First-principles data

rev-vdW-DF2 gives the elementary step Sc(C2H5)I2* → ScI2* + C2H5* on Al3Sc(111) with mixed Al/Sc termination a Sc-C bond length in the transition state (breaking bond) of 2.95 Å, a magnitude of the imaginary frequency at the transition state in the rigid-slab approximation of 92 cm^-1, a transition-state net Bader charge of the adsorbate of -0.56 e and a ZPE difference between transition state and initial state of -0.03 eV.

rev-vdW-DF2 predicts that the reaction ScCp2Cl* + H* → ScCpCl* + CpH* on Sc/Si-terminated ScSi(010) (axes c < a < b) (remark: the saddle is only one stage's, and another may be higher; DFT didn't follow the whole path) has a Sc-C bond length in the transition state (breaking bond) of 2.48 Å, a d(C–H) at the transition state for the incipient bond of 1.44 Å, a magnitude of the imaginary frequency at the transition state in the rigid-slab approximation of 815 cm^-1, a transition-state net Bader charge of the adsorbate of -1.13 e and a ZPE difference between transition state and initial state of -0.04 eV.